Calculated properties

GdOBr (space group R-3m) | r²SCAN+rVV10 | theoretical density: 6.53 g/cm3 | ΔE vs. competing phases: 43 meV/atom | E_coh: 6.05 eV atom⁻¹
rock-salt HfN, compare: structure | RPBE against the same structure | relative energy ΔE_RPBE with respect to the trial's reported lower-energy structure: 24 meV/atom
HO–Si(O)(O)–Si–CH3 surface dimer under +0.5% strain | GGA-PBE | E_strain + E_steric: 0.56 eV per dimer | ionization energy (IE): 4.24 eV
Gd2O2ClF (space group Amm2) | r²SCAN, with faces that a learned potential relaxed and DFT didn't | energy of formation of a 5 nm nanocrystal based on surface slabs optimised with an ML potential instead of DFT: -3.615 eV atom⁻¹
Rb3BiBr6 (space group R-3) | r²SCAN+rVV10 | formation energy from the elements: -1.5 eV atom⁻¹
TiVCo2As2 (space group P-4m2) | r²SCAN | mean atomic volume: 14 Å³ per atom
layered LiCoO2 (space group R-3m), (0001) surface, no spin | r²SCAN | E_surf: 1.2 J/m^2
CaCo2Si2 (space group I4/mmm), (001) surface plane, spin-paired calculation | r²SCAN | E_surf: 1.4 J/m^2
2D layered perovskite Cs3Sb2I9 | r²SCAN+rVV10 | formation energy from the elements: -1.0 eV atom⁻¹
SrBrCl (space group Pnma) | r²SCAN+U ΔSCF, scaled to measurement | predicted lowest 4f → 5d excitation energy of Eu²⁺: 3.44 eV
Rb2PtH6 (space group P-3m1) | r²SCAN | total magnetic moment per atom: 0.0 μB/atom
Ni4Sb (space group C2/c) | r²SCAN (remark: the magnetic order is undecided) | largest atomic magnetic moment: 0.38 μB | saturation magnetisation μ_0M_s: 0.00 T | absolute DOS spin polarization at EF: 0.0 % | energy change from FM to the most stable non-FM ordering: -1.5 meV per magnetic atom
tetragonal LaOF | r²SCAN+rVV10 | total magnetic moment per atom: 0.0 μB/atom
Cu3Au-type La3In | r²SCAN (remark: the magnetic order is undecided) | largest atomic magnetic moment: 0.21 μB | saturation magnetisation μ_0M_s: 0.08 T | absolute DOS spin polarization at EF: 16 % | energy change from FM to the most stable non-FM ordering: 2 meV per magnetic atom
natisite-type Na2TiGeO5, element: Na, temperature: 600, vacancies: 2 | PET-MAD corrected by r²SCAN, by classical dynamics (remark: an upper limit) | log₁₀ of the sodium self-diffusion coefficient (or its upper limit) from molecular dynamics with a DFT-corrected interatomic potential at 600 K with 2% of Na sites vacant: -7.35 cm²/s | logarithm of the sodium ion conductivity (or its upper limit) at 600 K with 2% vacancies on the sodium sublattice: -2.63 log₁₀ of S/cm
NaHgF3 (space group Pnma) | HSE | calculated Eg: 2.9 eV
trirutile Bi2MgO6 | HSE | calculated direct band gap: 1.04 eV [experimental value: optical gap = 1.8 eV (diffuse reflectance)]
Ta2Ir3B5 (space group Imm2) | r²SCAN | theoretical density: 15.04 g/cm3 | ΔE vs. competing phases: 55 meV/atom | E_coh: 7.36 eV atom⁻¹ | density of states at the Fermi level: 0.25 per eV per atom
Cs2PbO2 (space group P21/c), (110) surface plane | r²SCAN+rVV10 | E_surf: 0.4 J/m^2
NbZnB (space group Cmcm) | r²SCAN | mean atomic volume: 13 Å³ per atom
1:2 ordered perovskite Ba3MgNb2O9 | r²SCAN | theoretical density: 6.18 g/cm3 | ΔE vs. competing phases: -58 meV/atom | E_coh: 6.30 eV atom⁻¹ [experimental value: density = 6.211 g/cm³ (hexagonal perovskite, ceramic, X-ray density)]
Cu6Hg2Zn3S9 (space group I-4m2) | r²SCAN | formation energy from the elements: -0.4 eV atom⁻¹
HgAl2O(BO3)2 (space group R32) | HSE | calculated Eg: 4.2 eV
ScPd2Pb (space group Fm-3m), (111) surface | r²SCAN+rVV10 | E_vac − EF: 4.5 eV
brannerite-type ThTi2O6 | r²SCAN+rVV10 | theoretical density: 6.12 g/cm3 | ΔE vs. competing phases: 10 meV/atom | E_coh: 7.36 eV atom⁻¹ [experimental value: density = 6 g/cm³ (β, brannerite, single crystal, directly measured)]
NaCaAs (space group F-43m), interstitial H | r²SCAN+rVV10, against HSE06's band edges | donor ionization energy: 1.01 eV | interstitial hydrogen acceptor energy EA − EV: 1.34 eV | min(ET − EV, EC − ET) for the deepest defect level: 1.01 eV
TaS2Br2 (space group P-1), (001) surface | HSE06, with the vacuum from r²SCAN+rVV10 | ionization energy (HSE06): 5.69 eV | HSE06 electron affinity of the most stable surface: 3.34 eV
Ac2O2(SO4) (space group C2/c) | r²SCAN | calculated Eg: 5.3 eV
SrBr2·2H2O (space group C2/c) | r²SCAN+rVV10 | mean atomic volume: 14 Å³ per atom
CsBe2AlS4 (space group Ima2) | r²SCAN+rVV10 | total magnetic moment per atom: 0.0 μB/atom
K2Ru3Rh3P5 (space group I-4m2) | r²SCAN+rVV10 | formation energy from the elements: -0.7 eV atom⁻¹
CuI containing 10^18 Li atoms/cm³, grown at 250 °C and anion richness 0.6 (0 = anion-poor, 1 = anion-rich) | VASP (PBEsol with hybrid band edges) | decimal logarithm of the hole number density per cubic centimetre: 18.59 | acceptor level above the valence band maximum: 0.150 eV